Computed values

Formula & Space group & Case & Theory & Remark & Result \\
\hline
Ti3In & I4/mmm & - & r²SCAN & - & lowest optical phonon at the zone centre (negative if imaginary) 134.7 cm⁻¹ \\
PtCuIn4 & I422 & - & PBEsol & - & volume 19.5 Å³/atom \\
monoclinic AgSbO$_2$ & C2/c, #15 & - & vdW-DF2 & without LO-TO splitting & top optical phonon 586 cm-1 \\
tetragonal BeMgZn$_2$S$_4$ & P-42m, #111 & - & PET-OMat-S+D3(BJ) (machine-learned potential) & - & energy of formation -1.07 eV/atom \\
Fr2AgBiBr2Cl4 & I4/mmm & - & HSE06 & doubtful: it includes the strain energy of another functional's geometry & energy of mixing from Fr2AgBiCl6 and Fr2AgBiBr6 in the Fm-3m structure 4.148 meV/atom \\
trigonal SrAl$_2$Si$_2$O$_8$ & P-3, #147 & - & HSE06 & - & theoretical band gap 6.77 eV \\
orthorhombic MnCo$_2$Sn$_3$ & Cmmm, #65 & under biaxial strain of +2% in the (100) plane & PBEsol+DMFT & - & largest lasting moment of a d shell in the paramagnet 3.033 μB; largest instantaneous moment of a d shell 3.274 μB \\
RbPCl3F & P1 & - & r²SCAN & - & volume 28.9 Å³/atom \\
rhombohedral SrPdH$_6$ & R-3m, #166 & -2.25% strain along [0001], no Poisson relaxation & revPBE0 & - & theoretical smallest direct gap 4.162 eV \\
tetragonal K$_2$FeGeTe$_4$ & I-42m, #121 & -0.5% uniaxial deformation along [001] & r2SCAN+rVV10 & - & largest spin moment on one atom 3.495 μB; energy relative to the unstrained cell 0.146 meV/atom; uniaxial stress, positive in tension -0.293 GPa \\
Ta2Mo3Ni & R-3m & - & HSE06 & - & density of states within about 0.4 eV of the Fermi level 0.885 states/eV per atom \\
Cs2Rb2HFBr2 & P2/m & - & SevenNet-0 (machine-learned potential) & - & highest zone-centre vibration of the computed cell 625.8 cm⁻¹ \\
rhombohedral SrPdBi$_2$O$_6$ & R3, #146 & - & r2SCAN+D3(BJ)-ATM & without LO-TO splitting & top optical phonon 624 cm-1 \\
triclinic ZnAlGaSe$_3$Te & P1, #1 & - & WC & doubtful: it includes the strain energy of another functional's geometry & energy of formation -0.60 eV/atom \\
YInAl2N4 & I-4 & - & B3PW91 & - & theoretical smallest direct gap 3.759 eV \\
orthorhombic Ta$_3$NiPt & Fmm2, #42 & - & HSE06 & - & density of states within about 0.4 eV of the Fermi level 0.552 states/eV per atom; energy of mixing from Ta3Ni2 and Ta3Pt2 in the I4/mmm structure -14.52 meV/atom \\
cubic Mg$_2$Si & - & +1% uniaxial deformation along [111] & r²SCAN & - & lowest optical phonon at the zone centre (negative if imaginary) 262.2 cm⁻¹ \\
monoclinic NiSiS$_3$ & C2/m, #12 & keeping the PdSiS$_3$ lattice & HSE06 & - & theoretical smallest direct gap 2.979 eV \\
chalcopyrite ZnSiN$_2$ & - & - & LDA & - & lowest optical phonon at the zone centre (negative if imaginary) 185.6 cm⁻¹ \\
orthorhombic Mo$_4$Pt$_3$Ag & Cmm2, #35 & - & PET-OMat-S (machine-learned potential) & without LO-TO splitting & top optical phonon 221 cm-1 \\
Ti2Pt2GeSi & P-4m2 & - & HSE06 & - & volume 17.0 Å³/atom \\
tetragonal FeAsSiO & P4mm, #99 & - & PBEsol & not the ground state & density of states within about 0.2 eV of the Fermi level 0.678 states/eV per atom \\
3R-TaS$_2$ & - & -1% uniaxial deformation along [0001] & LAK & - & theoretical band gap 0.00 eV \\
BeAg2SiO4 & I-4 & - & v2-sregTM & - & theoretical band gap 1.15 eV \\